First-principles data

We ran r2SCAN+rVV10 on a single Os adatom on 1L-MoTe₂ (remark: this method missed its lab check on metal adatoms; one such structure, met by chance) and found that its adsorption energy from the free atom, once it has entered or rearranged the surface is -5.209 eV. When a single tungsten adatom at the B-type step edge, with its triangular microfacet, on iridium (111) is calculated with r2SCAN+rVV10 (remark: this method missed its lab check on metal adatoms; the program warned about an electronic state; one such structure, met by chance), the adsorption energy from the free atom, once it has entered or rearranged the surface is -8.123 eV. We ran r2SCAN+rVV10 on a single W adatom on Al(111) under 1.5% of biaxial compression (remark: this method missed its lab check on metal adatoms; one such structure, met by chance) and found that its adsorption energy from the free atom, once it has entered or rearranged the surface is -7.187 eV. When an isolated Ru adatom on Ta(110) with 25% Mg in the top layer is calculated with r2SCAN+rVV10 (remark: this method missed its lab check on metal adatoms; the added element's arrangement is assumed; one such structure, met by chance), the adsorption energy from the free atom, once it has entered or rearranged the surface is -8.386 eV. We ran rev-vdW-DF2 on a single Fe atom adsorbed on the bare (001) surface of W₂N in the tetragonal β-Mo₂N structure (remark: the same calculation in r2SCAN+rVV10 missed its lab check on metal adatoms; the surface is metastable, as it has a lower form; one such structure, met by chance) and found that its adsorption energy from the free atom, once it has entered or rearranged the surface is -4.920 eV. When a single Rh adatom on bare InP(110) is calculated with r2SCAN+rVV10 (remark: this method missed its lab check on metal adatoms; one such structure, met by chance), the adsorption energy from the free atom, once it has entered or rearranged the surface is -4.808 eV. We ran r2SCAN+rVV10 on a single Ti adatom on Au(111) (remark: this method missed its lab check on metal adatoms; probably depends on the cell's size; one such structure, met by chance) and found that its adsorption energy from the free atom, once it has entered or rearranged the surface is -4.524 eV. We ran r2SCAN+rVV10 on a single Si adatom on 4H-SiC(0001), with one H on each top Si atom (remark: not checked against measurements; one such structure, met by chance) and found that its adsorption energy from the free atom, once it has entered or rearranged the surface is -2.922 eV.